bare Si(100), with buckled dimers (p(2×2)), band of the skeletal bend at CH2 bonded to C and N (one mode per cell) at the reacting site after the step Hf(NEtMe)4 → Hf(NEtMe)3* + NEtMe*, 1.2 nm² cell
functional: r2SCAN+rVV10
remark: not checked against measurements; this method's intensities are noisy on Si and Ge, and weak ones by twofold or more; the product may have lower forms
absolute IR intensity A per cell (E-field perpendicular to the surface): 0.4 km/mol

α-cristobalite SiO2(101) surface with 4.9 single silanol groups per nm², band of the torsion of CH3 bonded to N (3 modes per cell) at the reacting site before the step O-Hf(C5H5)(NMe2)2* → O-HfH(C5H5)(NMe2)* + MeN=CH2 (earlier: HfCp(NMe2)3 binds at O-H and loses NMe2 as HNMe2), A_cell = 1.6 nm²
functional: DFT (PBEsol)
remark: not checked against measurements; less sure, as it couples to atoms that were held
absolute IR intensity A per cell (E-field perpendicular to the surface): 40 km/mol